Calculated properties

hexagonal Cu₂SnBi intermetallic (P-6m2, hexagonal) by RPBE -> computed energy gap 0.00 eV
ScB2N3 (Cm), +1.5% biaxial strain in the (001) plane by PBE -> computed energy gap 0.66 eV
h-MgO by GW (G₀W₀@PBE) -> computed energy gap 5.48 eV; vs experiment: MgO (magnesia, Fm-3m): band gap 7.8 eV
hexagonal scandium nitride (ScN) (P6₃mc, hexagonal), on the lattice of GaN by PBE0 -> computed energy gap 4.85 eV; vs experiment: unstrained ScN (Fm-3m): band gap 0.9 eV